Simulation summary

Q: What does GGA-PBE give for a sheet of Bi2TaNbSe8 (remark: doubtful: it includes the strain energy of another functional's geometry)?
A: The mixing energy relative to isostructural BiTaSe4 and BiNbSe4 sheets is 0.089 meV/atom.